First-principles data

PBEsol+U+V gives V₃MoO₆ (R3) (element: V) a mean linear-response U of 6.03 eV, a mean linear-response V (metal–ligand) of 1.09 eV and a d-orbital contribution to the valence band maximum from PBEsol+U+V of 61 %.
PBEsol+U+V predicts that Zn2Fe7O12 (I41/amd) (element: Fe) has a mean linear-response U of 6.02 eV, a mean linear-response V (metal–ligand) of 0.93 eV and a d-orbital contribution to the valence band maximum from PBEsol+U+V of 28 %.
PBEsol+U+V predicts that spiroffite-type Co₂Te₃O₈ (element: Co) has a mean linear-response U of 7.88 eV, a mean linear-response V (metal–ligand) of 0.96 eV and a d-orbital contribution to the valence band maximum from PBEsol+U+V of 6 %.
PBEsol+U+V predicts that SrNi4O8 (R-3m) (element: Ni) has a mean linear-response U of 9.52 eV, a mean linear-response V (metal–ligand) of 1.26 eV and a d-orbital contribution to the valence band maximum from PBEsol+U+V of 17 %.
PBEsol+U+V predicts that Ag₁₁V₆O₂₆ (P1̄) (element: Ag) has a mean linear-response U of 8.26 eV, a mean linear-response V (metal–ligand) of 1.28 eV and a d-orbital contribution to the valence band maximum from PBEsol+U+V of 25 %.
PBEsol+U+V predicts that VO₂(B) (C2/m) (element: V) has a mean linear-response U of 6.77 eV, a mean linear-response V (metal–ligand) of 1.40 eV and a d-orbital contribution to the valence band maximum from PBEsol+U+V of 43 %.